DFT results

r2SCAN gives the (001) surface of Ba3Ca2Si2N6 in C2/c (ending in Ba over N) a perpendicular relaxation of the outermost barium atoms away from the slab's central plane of -0.11 Å.

r2SCAN predicts that the (001) surface plane of orthorhombic Ag2GeO3 in P2_12_12_1 (Ag termination above O, from the bulk band edges) has an ionization potential of 6.4 eV.

r2SCAN+rVV10 with HSE06 band edges predicts that a La dopant on a Sr site in tetragonal ordered Sr0.5Ca0.5Se in P4/nmm (remark: further charges may be stable) has a number of unpaired electrons (q = +1) of 0.00 and a number of unpaired electrons (q = 0) of 1.

HSE06 gives a N dopant on an O site in orthorhombic Lu3B5O12 in Pmna (4g site at (0.25, 0.66, 0.25)) (remark: further charges may be stable) an acceptor ionization energy (0/−1) of 1.93 eV and a trap depth Ec − Et (0/−1) of 5.23 eV.

r2SCAN predicts that the (001) surface of LaAg2F6 in C2/m (ending in Ag over F) has an electron work function of 6.8 eV.

HSE06 gives the (010) surface plane of triclinic NaLiCO3 in P1 (Na termination above O, from the bulk band edges) an ionization potential of 5.9 eV.

r2SCAN gives the (10-10) surface plane of trigonal Ba3CdTa2O9 in P-3m1 (a half-occupied layer of BaCdO termination above 2 O) an E_surf of 1.1 J/m^2.

r2SCAN+rVV10 gives monoclinic HfTaSe4 in P2/m a dNN(Ta–Se) of 2.60 Å and a dNN(Hf–Se) of 2.65 Å.